Calculated properties

When Ni$_5$BiO$_8$ [R$\bar{3}$m] is calculated with r²SCAN, the net magnetic moment μ is 0.07 μ_B/atom.
We ran BLYP on ordered Sc$_{0.5}$Ga$_{0.5}$N [P3m1] and found that its volume is 13.8 Å³ per atom.
We ran PET-OMat-S (machine-learned potential) on ordered PdNiGe$_{0.5}$Si$_{1.5}$ [Pm] and found that its Voigt–Reuss–Hill shear modulus is 51.80 GPa, its polycrystalline Young's modulus (Hill) is 138.6 GPa, its ν$_{VRH}$ is 0.338, its longitudinal wave velocity of the polycrystalline aggregate is 5.420 km s⁻¹, its transverse wave speed c$_T$ in a polycrystalline solid is 2.682 km s⁻¹ and its elastic-constant Debye temperature T$_D$ is 371.5 K.
When PHF$_2$ [P2$_1$2$_1$2$_1$] (-0.75% equibiaxial strain in (001)) is calculated with rev-vdW-DF2 (remark: doubtful), the hole eff. mass (directional harmonic avg.) is 1.501 m₀.
We ran PBE on MnFePtNi$_9$ [P3m1] and found that its enthalpy of formation is -0.08 eV/atom.
We ran r²SCAN on IrCu$_3$ [Cmmm] (at 12 GPa) and found that its volume is 12.0 Å³ per atom.
We ran PBEsol on Mg$_2$ScNbO$_6$ [P4/mmm] and found that its hole eff. mass (directional harmonic avg.) is 1.711 m₀.
When Cs$_2$SnPbBr$_3$Cl$_3$ [Pmmm] is calculated with PBEsol, the effective mass of electrons is 0.15 m₀.